Simulation summary

[ωB97X-D3(BJ)] gaseous ZnMe2(py), name: dimethyl(pyridine)zinc: zero-point vibrational energy (ZPVE) = 4.415 eV
[ωB97X-D3(BJ)] gaseous Sn(acac)2⁺, doublet, cation of: bis(acetylacetonato)tin: zero-point vibrational energy (ZPVE) = 6.173 eV
[ωB97X-D3(BJ)] gaseous Ta(NtBu)(NEtMe), name: (tert-butylimido)(ethylmethylamido)tantalum: zero-point vibrational energy (ZPVE) = 6.476 eV
[ωB97X-D3(BJ)] gaseous MoBr2(CO)⁻, quartet, anion of: dibromo(carbonyl)molybdenum: zero-point vibrational energy (ZPVE) = 0.241 eV, lowest harmonic vibrational frequency = 52 1/cm, max. harmonic vib. freq. = 1910 1/cm
[ωB97X-D3(BJ)] gaseous HfCl2(NH3)⁺, doublet, cation of: amminedichlorohafnium: zero-point vibrational energy (ZPVE) = 1.105 eV, lowest harmonic vibrational frequency = 35 1/cm, max. harmonic vib. freq. = 3518 1/cm
[ωB97X-D3(BJ)] gaseous Ir(EtCp), name: (ethylcyclopentadienyl)iridium: zero-point vibrational energy (ZPVE) = 3.808 eV
[ωB97X-D3(BJ)] gaseous SnMe2(SiH3)⁻, singlet, anion of: dimethyl(silyl)tin: zero-point vibrational energy (ZPVE) = 2.562 eV
[ωB97X-D3(BJ)] gaseous ZnEt(nBu)⁺, doublet, cation of: butyl(ethyl)zinc: zero-point vibrational energy (ZPVE) = 5.027 eV
[ωB97X-D3(BJ)] gaseous HfCl2(OMe), name: dichloro(methoxo)hafnium: zero-point vibrational energy (ZPVE) = 1.189 eV, lowest harmonic vibrational frequency = 8 1/cm, max. harmonic vib. freq. = 3133 1/cm
[ωB97X-D3(BJ)] gaseous Si(CF3)Cl3⁻, doublet, anion of: trichloro(trifluoromethyl)silane: zero-point vibrational energy (ZPVE) = 0.499 eV, lowest harmonic vibrational frequency = 46 1/cm, max. harmonic vib. freq. = 1213 1/cm
[ωB97X-D3(BJ)] gaseous SeMeCl⁻, doublet, anion of: chloro(methyl)selenium: zero-point vibrational energy (ZPVE) = 1.020 eV, lowest harmonic vibrational frequency = 100 1/cm, max. harmonic vib. freq. = 3170 1/cm
[ωB97X-D3(BJ)] gaseous HfCp2Cl⁻, singlet, anion of: chlorobis(cyclopentadienyl)hafnium: zero-point vibrational energy (ZPVE) = 4.557 eV
[ωB97X-D3(BJ)] gaseous Ga(EtCp)Me⁺, singlet, cation of: (ethylcyclopentadienyl)(methyl)gallium: zero-point vibrational energy (ZPVE) = 4.861 eV
[ωB97X-D3(BJ)] gaseous MoO2I2⁺, doublet, cation of: diiododioxomolybdenum: zero-point vibrational energy (ZPVE) = 0.222 eV, lowest harmonic vibrational frequency = 70 1/cm, max. harmonic vib. freq. = 1130 1/cm
[ωB97X-D3(BJ)] gaseous CuH2⁺, singlet, rearranged, cation of: copper dihydride: zero-point vibrational energy (ZPVE) = 0.352 eV
[ωB97X-D3(BJ)] gaseous SnHI3, name: hydridotriiodotin: zero-point vibrational energy (ZPVE) = 0.249 eV, lowest harmonic vibrational frequency = 54 1/cm, max. harmonic vib. freq. = 2011 1/cm
[ωB97X-D3(BJ)] gaseous BiPh3, name: triphenylbismuth: zero-point vibrational energy (ZPVE) = 7.452 eV
[ωB97X-D3(BJ)] gaseous GaMe2(CH2Ph)⁺, doublet, cation of: (benzyl)dimethylgallium: zero-point vibrational energy (ZPVE) = 5.188 eV
[ωB97X-D3(BJ)] gaseous P(O)H2, name: dihydridooxophosphorus: zero-point vibrational energy (ZPVE) = 0.544 eV
[ωB97X-D3(BJ)] gaseous ZrI2⁻, doublet, anion of: zirconium diiodide (remark: a ground state's spin is unsure): zero-point vibrational energy (ZPVE) = 0.028 eV
[ωB97X-D3(BJ)] gaseous SnF4(NMe3), name: tetrafluoro(trimethylamine)tin: zero-point vibrational energy (ZPVE) = 3.631 eV
[ωB97X-D3(BJ)] gaseous MoCl3(OiPr)⁻, quartet, anion of: trichloro(isopropoxo)molybdenum: zero-point vibrational energy (ZPVE) = 2.764 eV
[ωB97X-D3(BJ)] gaseous MoFCl⁻, sextet, anion of: chlorofluoromolybdenum: zero-point vibrational energy (ZPVE) = 0.057 eV
[ωB97X-D3(BJ)] gaseous Ru(NH2)⁺, quintet, cation of: amidoruthenium: zero-point vibrational energy (ZPVE) = 0.644 eV
[ωB97X-D3(BJ)] gaseous GaCl2(NH3)⁻, singlet, in loosely held pieces, anion of: amminedichlorogallium: zero-point vibrational energy (ZPVE) = 1.028 eV, lowest harmonic vibrational frequency = 13 1/cm, max. harmonic vib. freq. = 3593 1/cm
[ωB97X-D3(BJ)] gaseous SnI3⁻, singlet, anion of: tin triiodide: zero-point vibrational energy (ZPVE) = 0.043 eV
[ωB97X-D3(BJ)] gaseous Pt(OAc)2, name: bis(acetato)platinum: zero-point vibrational energy (ZPVE) = 2.852 eV
[ωB97X-D3(BJ)] gaseous Rh(Me-amd)2, name: bis(N,N'-dimethylacetamidinato)rhodium: zero-point vibrational energy (ZPVE) = 7.165 eV
[ωB97X-D3(BJ)] gaseous VO(OMe)⁺, doublet, cation of: methoxooxovanadium: zero-point vibrational energy (ZPVE) = 1.228 eV, lowest harmonic vibrational frequency = 93 1/cm, max. harmonic vib. freq. = 3191 1/cm
[ωB97X-D3(BJ)] gaseous WF2⁺, quartet, cation of: tungsten difluoride: zero-point vibrational energy (ZPVE) = 0.106 eV
[ωB97X-D3(BJ)] gaseous Ni(CO)2(SMe2)⁻, doublet, anion of: dicarbonyl(dimethyl sulfide)nickel (remark: more diffuse functions might bind the anion more): zero-point vibrational energy (ZPVE) = 2.521 eV
[ωB97X-D3(BJ)] gaseous PO(OH)2⁻, singlet, anion of: dihydroxooxophosphorus: zero-point vibrational energy (ZPVE) = 0.859 eV, lowest harmonic vibrational frequency = 168 1/cm, max. harmonic vib. freq. = 3782 1/cm